Simulation summary

Compound; Symmetry; System; Method; Remark; Result
vanadium on B's site in free-standing monolayer h-BN; -; -; DFT-HSE06; "depends on the cell's size; a hybrid suits the metal reservoir poorly; a lower bound, as the guest's own compounds aren't counted; not checked against measurements"; "E_form of the neutral defect, B-rich, V reference: bcc bulk 3.87 eV; E_form of the neutral defect, N-rich, V reference: bcc bulk 1.20 eV"
Mg-Hf co-doped wurtzite AlN with 25% Mg and 25% Hf on the cation sites; -; stress-free, one quasi-random Al24Mg12Hf12N48 cell, single domain; r²SCAN+rVV10; not checked against measurements; "piezoelectric stress coefficient e33 3.27 C/m²; piezoelectric stress coefficient e31 -0.73 C/m²; piezoelectric stress coefficient e15 -0.25 C/m²; e31,f piezoelectric coefficient of a substrate-clamped film -3.42 C/m²"
Si0.5Ge0.5(100)(2×1) with two Cl per dimer (one on each atom); -; etch step (*Ge)2(*SiCl)GeCl + HCl(g) → (*Ge)2GeCl2 + *SiHCl (HCl breaking the Ge-Si dimer bond), at the Ge that starts bonded to Cl at 2.16, Ge at 2.44, Ge at 2.45 and Si at 2.47 Å, whose 2.47 Å bond breaks, 1.22 nm² cell; transition-state theory on RPBE//r²SCAN+rVV10; "r2SCAN+rVV10 missed its lab check on barriers; one random arrangement of the alloy"; "log₁₀ of the barrier-crossing rate (s⁻¹ per free site) from the gas phase at 25 °C and 1 Torr -34.5; log₁₀ of the barrier-crossing rate (s⁻¹ per free site) from the gas phase at 250 °C and 1 Torr -18.5; log₁₀ of the barrier-crossing rate (s⁻¹ per free site) from the gas phase at 600 °C and 1 Torr -9.9"
gas-phase reaction WCl4 + SiH4 → WHCl3 + SiH3Cl; -; -; PBE0-D3(BJ); -; "imaginary frequency of the transition state (absolute value) 142 cm^-1; dTS(Si-H), breaking bond 1.797 Å; dTS(W-Cl), breaking bond 2.440 Å; W···H separation in the TS structure for the nascent bond 1.714 Å; Cl···Si separation in the TS structure for the nascent bond 2.543 Å"
amorphous In-Ga-Zn oxide (In:Ga:Zn = 2:1:1); -; "In atom (bonded to 5 O and 1 H; to 6 O without the defect; 2.26 Å from the defect) at an O vacancy holding two H (charge +2; as one H on metal and a hydroxyl; the missing O was bonded to 4 In; nearest metals In at 2.0 Å, In at 2.3 Å, In at 2.4 Å, In at 2.7 Å and In at 3.6 Å)"; HSE06 on r²SCAN geometries; "such values missed their lab check, which had only other elements; a learned potential made the glass"; ¹¹⁵In quadrupolar coupling constant C_Q 320 MHz
Br + I system (two neutral atoms in free space); -; lowest electronic state found, spin-unrestricted; scalar-relativistic r²SCAN; -; "Nα − Nβ at R = 0.3 Å 4; Nα − Nβ at R = 0.35 Å 2; Nα − Nβ at R = 0.4 Å 2; Nα − Nβ at R = 0.45 Å 2; Nα − Nβ at R = 0.5 Å 6; Nα − Nβ at R = 0.6 Å 4"
MnP-type NiSi (110) twin boundary with S in place of Si; -; 1.47 solute atoms per nm²; DFT-r2SCAN; -; "shortest S–Ni interatomic distance 2.22 Å; shortest S–Si interatomic distance 2.66 Å; Bader-analysis charge state of the sulfur solute (negative = electrons gained) -0.69 e; grain boundary expansion relative to the clean boundary, measured along the boundary normal 0.02 Å"
amorphous Ga-Zn-O with Ga:Zn = 1:5; -; "O atom (bonded to 4 Zn; 3.09 Å from the defect) at interstitial H (charge -1; as H on metal; nearest metals Zn at 1.6 Å, Zn at 1.7 Å, Zn at 2.2 Å, Zn at 2.8 Å and Zn at 3.2 Å)"; DFT-r2SCAN; "not checked against measurements; a learned potential made the glass; usually not the lowest form at this charge; includes a lasting rearrangement of the glass; without the cell's charged background, about 0.2 eV higher per unit of positive charge; with the core hole its sign may differ"; "ΔEB(O 1s, initial state) with respect to the pristine-film O average -0.12 eV; change in the atom's initial-state O 1s binding energy on introducing the defect 0.07 eV"
Ca/Nb co-substituted HfO2 (monoclinic, P21/c) with cation fractions of 3.12% and 6.25%, respectively; -; stress-free, one quasi-random Hf29Nb2CaO64 cell; r²SCAN+rVV10; -; "mean Z* of Nb 6.16 e; mean Z* of Hf 5.17 e; mean Z* of Ca 2.53 e; mean Z* of O -2.57 e"
zinc-blende InAs; F-43m; Ta on In's site, charge +2, no free-carrier scattering, 1e20 defects/cm³; r²SCAN + T-matrix and Boltzmann transport; "this method missed its lab check on dopants that give free carriers; the change in the bonds probably reaches beyond the atoms calculated; the host's gap nearly or wholly closes in this functional"; "mean phonon-defect scattering rate at 0.5 THz (mass perturbation only) 0.024 ns⁻¹; mean phonon-defect scattering rate at 1 THz (mass perturbation only) 1.0 ns⁻¹; mean phonon-defect scattering rate at 1.5 THz (mass perturbation only) 17 ns⁻¹; mean phonon-defect scattering rate at 2 THz (mass perturbation only) 7.4 ns⁻¹"
lone Mo adatom on Mo(110) strained biaxially by +1.5%; -; -; r²SCAN+rVV10; -; "dTS(ad–Mo), shortest, lowest-barrier hop 2.33 Å; saddle-point height over the outermost atom of the clean surface, lowest-energy hopping path 1.81 Å; q_Bader at the saddle point of the easiest hop -0.08 e; magnitude of the adatom's Hirshfeld spin moment at the transition state of the lowest-barrier hop 0.00 μ_B"
P21/c monoclinic phase of HfO2 with Co dopants at 3.12% of cation sites and charge-neutralizing O vacancies at 1.56% of sites; -; stress-free, one quasi-random Hf31CoO63 cell; HSE06 on r²SCAN+rVV10 geometries; not checked against measurements; calculated E_gap (counting any defect levels) 4.5 eV
cubic BAs; F-43m; Cr on B's site, neutral, 3 unpaired electrons; r²SCAN + T-matrix; "not checked against measurements; leaves out scattering by the defect's spin or reorientation; rough, as an atom is too loosely held to be harmonic"; frequency of resonant phonon scattering 0.92 THz
P + V system (two neutral atoms in free space); -; lowest electronic state found, spin-unrestricted; scalar-relativistic r²SCAN; spin-contaminated, so the true ground state's may differ; "Nα − Nβ at R = 0.6 Å 0.00; Nα − Nβ at R = 2 Å 2"
amorphous In-Ga-Zn oxide (In:Ga:Zn = 5:1:6); -; "Zn atom (bonded to 5 O; 2.96 Å from the defect) at interstitial H (charge -1; as H on metal; nearest metals In at 1.9 Å, In at 1.9 Å, In at 2.8 Å, Zn at 3.0 Å and Zn at 3.2 Å)"; HSE06 on r²SCAN geometries; "such values missed their lab check; a learned potential made the glass; usually not the lowest form at this charge; the sign means little, as η is near 1"; nuclear quadrupole coupling constant C_Q of ⁶⁷Zn -10.9 MHz
V_O with added H near the a-Al2O3/a-SiO2 interface; -; 0.6 Å into the amorphous Al2O3 from interface 1; DFT-r2SCAN; "one site in one model; a lower structure may be missing; the passivant doesn't stay bonded at the defect; includes a wider rearrangement of the stack; an unsure charge correction; its depth differs with its charge; not checked against measurements"; Eb(H) at EF = EV of a-Al2O3 (vs. free H atom, Eb > 0 means bound) 4.03 eV
amorphous form of InGaZnO4; -; "O atom (bonded to 2 In and 1 Zn; 3.79 Å from the defect) at interstitial H (charge -1; as a hydroxyl; nearest metals Ga at 2.4 Å, Ga at 2.5 Å, Ga at 2.7 Å, In at 2.8 Å and Ga at 2.9 Å)"; LAK on r²SCAN geometries; "such values missed their lab check; a learned potential made the glass; it may ionize in a larger cell; metals trap two of the electrons, and in HSE06 such forms are almost never as stable as charge +1"; ¹⁷O NMR quadrupolar coupling parameter C_Q 4.28 MHz
P21/c monoclinic phase of HfO2 with Al dopants at 12.5% of cation sites and charge-neutralizing O vacancies at 3.12% of sites; -; clamped to the polar phase's (001) plane at +2% biaxial strain, in its own lowest orientation, one quasi-random Hf28Al4O62 cell; r²SCAN+rVV10; -; "mean Bader charge on Al atoms 2.59 e; mean Bader charge on Hf atoms 2.72 e; mean Bader charge on O atoms -1.39 e"
alpha-quartz SiO2; P3221; C on O's site next to Mg on Si's site, charge -1, spin 1/2, about C1 symmetry, nucleus: O with 2 Si at 1.60 to 1.65 Å, 2.83 Å from the atom with the most spin; DFT-HSE06; -; "¹⁷O A-tensor eigenvalue of smallest magnitude -4.37 MHz; oxygen-17 hyperfine interaction tensor eigenvalue with the middle absolute value -5.18 MHz; principal component of A(¹⁷O) with the largest absolute value -8.84 MHz; core correction A1c to the ¹⁷O Fermi-contact hyperfine coupling 0.53 MHz"
Tc + Tl system (two neutral atoms in free space); -; lowest electronic state found, relative to the separate atoms; scalar-relativistic r²SCAN; not checked against measurements; "interatomic potential energy U(r) at r = 0.9 Å 453.9 eV; interatomic potential energy U(r) at r = 1 Å 284.6 eV"
Ca-Zr co-doped wurtzite GaN with 8.33% Ca and 8.33% Zr on the cation sites; -; stress-free, one quasi-random Ga40Ca4Zr4N48 cell; HSE06 on r²SCAN+rVV10 geometries; this method missed its lab check; calculated E_gap (counting any defect levels) 3.0 eV
the aqueous cleavage of the Si-N bond of Si(NH2)2F-NHSiH3 (a cluster model of silicon nitride) by H3PO4; -; 1 further explicit water, etchant at 1 mol/L, an alternative to the lowest path found, associative path; ωB97M-V/SMD//B3LYP-D4; "this method missed its lab check; ωB97M-V's Si-N barriers are far below those from measured etch rates"; effective activation Gibbs energy at 25 °C (maximum rise above the lowest preceding minimum, reactants included) 42.5 kJ mol⁻¹
amorphous In-Ga-Zn oxide (In:Ga:Zn = 2:3:1); -; "Ga atom (bonded to 5 O; 3.49 Å from the defect) at an O vacancy (charge 0; the missing O was bonded to 1 In and 2 Ga; nearest metals In at 1.4 Å, Ga at 2.0 Å, Ga at 2.5 Å, Zn at 3.5 Å and Ga at 3.5 Å)"; LAK on r²SCAN geometries; "such values missed their lab check; a learned potential made the glass"; C_Q(⁷¹Ga) -21.0 MHz
the gas-phase dissociative ionization e⁻ + Hf(MeCp)(NMe2)2 → Hf(NMe2)2 + MeCp⁺ + 2 e⁻; -; -; ωB97M-V//ωB97X-D3(BJ); "not checked against measurements; a ground state's spin is unsure"; thermodynamic threshold energy at 0 K 12.12 eV